Simulation summary

DFT-r2SCAN gives TaRu3Al2 (Cmmm) a volume per atom of 14.1 Å^3/atom.